First-principles data

compound	symmetry	functional	remark	energy relative to the composition-weighted average of Ba3P2O2Se6 and Ba3As2O2Se6 in their P-3m1 forms [meV/atom]
Ba3AsPO2Se6	P3m1	HSE06	doubtful: the cell and its end members may not have kept one structure	1.534